First-principles data

[MACE-MPA-0 (machine-learned potential)] HfZr5N6 in P-6m2: formation energy from the elements = -1.7 eV/atom
[SevenNet-0 (machine-learned potential)] Cs2Ni2PdSe4 in C2/m: formation energy from the elements = -0.7 eV/atom
[vdW-DF-C09] CdGeI4 in Pm (remark: doubtful: it includes the strain energy of another functional's geometry): formation energy from the elements = -0.9 eV/atom
[SevenNet-0+D3(BJ) (machine-learned potential)] BiSbSe2Te in R3m: formation energy from the elements = -0.3 eV/atom